crystal & space group & case & method & remark & result \\
\hline
Nb-W-Mo compound Nb2WMo & Cmmm, No. 65 & (010) surface plane, 6.8-Å-thick slab & PET-MAD-S 1.6 (machine-learned potential) & - & surface energy 2.66 J/m2 \\
ZrHf3Se6S2 & - & ultrathin sheet & DFT-PBEsol & doubtful: it includes the strain energy of another functional's geometry & energy of mixing from Hf3ZrS8 and Hf3ZrSe8 as such sheets -1.993 meV/atom \\
ZrReSi & P31m & Hf substituting for Zr, 1 in 9 & LAK & - & density of states within about 0.4 eV of the Fermi level 0.235 states/eV per atom \\
cubic perovskite caesium cadmium fluoride & - & Rb_Cs defect, on 1 of 8 sublattice sites & DFT-PBE & - & computed widest gap near the Fermi level 3.200 eV; computed gap between filled and empty levels 3.200 eV \\